At the r²SCAN level, a free-standing 1.17 nm thick (001) film of tetragonal TaAs in I4<sub>1</sub>md, No. 109 (thickness: 8 atomic layers, termination: asymmetric (Ta on top), top-side adsorbate: ordered O at 8.4 atoms/nm², temperature: 300 K, transport axis: in-plane <100> with the lower conductance) (remark: not checked against measurements) shows a ballistic conductance normalised to width of 4.49 G₀/nm, a ballistic electrical conductance divided by cross-section area of 0.297 ×10¹⁵ S/m², a (G<sub>bal</sub>/A)/(G<sub>bal</sub>/A)_bulk of 7.28 and a ratio of electrical conductivity to that of the bulk for a common constant relaxation time of 6.84.

At the GGA-PBEsol level, the band of the bend of CH bonded to two C and Hf (mixed with the C-C stretch of CH bonded to two C and Hf; the 2nd highest in wavenumber of 5 such; 4 modes per cell) at the reacting site after the step O-H* + Hf(MeCp)2Me(OMe) → O-Hf(MeCp)2(OMe)* + CH4 on α-cristobalite SiO<sub>2</sub>(101) with a single-silanol density of 4.9 nm⁻² (in-plane cell area of 1.6 nm²) (remark: not checked against measurements; another conformer than in r2SCAN+rVV10; the product may have lower forms; rough, from few k-points) shows an in-plane IR intensity per cell (x + y) of 21 km/mol.

According to r²SCAN, an O atom (bonded to 1 In and 2 Ga; 3.16 Å from the defect) (the higher in coupling of 2 such) at interstitial H (charge +1; as a hydroxyl; nearest metals Ga at 2.5 Å, In at 2.9 Å, In at 2.9 Å, Ga at 3.0 Å and Ga at 3.2 Å) in amorphous In-Ga-O with In:Ga = 1:2 (remark: such values missed their lab check; a learned potential made the glass; the structure isn't a minimum in HSE06) has an electric quadrupole coupling constant C_Q of the O-17 nucleus of 5.13 MHz and an EFG asymmetry parameter η of 0.35.

According to r²SCAN+rVV10, tetragonal (P42/nmc) HfO2 with La on 6.25% of the cation sites and P on 6.25% of the cation sites (stress-free, one quasi-random Hf28La2P2O64 cell) (remark: not checked against measurements; the tetragonal cell is distorted, and is tetragonal only on average; the cell is held, and may deform if free) has an ε<sub>∞</sub> (mean) of 4.60.